According to PBEsol, Bi substituting for As in Cu3As2O8 (P-1) (1 in 4) (remark: not the ground state; doubtful: the moment doesn't fit the electron count, so bands are partly filled on this k-mesh) has a mean density of states in a window of roughly ±0.4 eV centred on E_F of 0.279 states/eV per atom, a spin polarisation in the vicinity of the Fermi level of 8.59 %, a net magnetic moment of the simulation cell (spin only) of 3.713 μB and a max. atomic spin moment m_s of 0.550 μB.
According to HSE06, Al5P2As3 (C2) has a shortest interatomic distance d_min of 2.378 angstrom.